NaCl(100)/K$_2$HgO$_2$(001) interface by r2SCAN+rVV10 => work per unit area to separate the interface into two free surfaces 0.358 J/m2, minimum distance across the interface d$_{min}$ 2.98 Å, interface dipole barrier 2.08 eV
WSe$_2$(0001) covered by ZnSe(100), fit 2 by r2SCAN+rVV10 with HSE06 band edges => E$_v$(film) - E$_v$(substrate) -0.215 eV, E$_c$(film) - E$_c$(substrate) 0.711 eV
HfS2 on Bi2Se3 by r2SCAN+rVV10 with HSE06 band edges => E$_c$(top layer) - E$_c$(bottom layer) 0.561 eV
Pnma Sb2Se3(100) on Ia-3 La2O3(110) by r2SCAN+rVV10 with HSE06 band edges => E$_v$(film) - E$_v$(substrate) 1.61 eV, E$_c$(film) - E$_c$(substrate) -1.96 eV
monolayer α-In$_2$Se$_3$ (tetrahedral In down)/Ti$_2$CCl$_2$ interface by r2SCAN+rVV10 with HSE06 band edges (remark: this method failed a lab check: a barrier's change between two contacts, against spectra) => n-type barrier height 0.730 eV, p-type barrier height 0.808 eV
Fd-3m La2Zr2O7(110) on I-42d CuInS2(110) by r2SCAN+rVV10 with HSE06 band edges => E$_v$(film) - E$_v$(substrate) -2.32 eV, E$_c$(film) - E$_c$(substrate) 2.03 eV
WP$_2$(010)/YAg(100) interface, fit 4 by r2SCAN+rVV10 => work per unit area to separate the interface into two free surfaces 3.54 J/m2, minimum distance across the interface d$_{min}$ 2.63 Å, ΔΦ (film relative to the substrate) 1.69 eV
SnO(001)/PtP$_2$(100) interface by r2SCAN+rVV10 => work per unit area to separate the interface into two free surfaces 0.841 J/m2, minimum distance across the interface d$_{min}$ 2.57 Å, interface dipole barrier -1.23 eV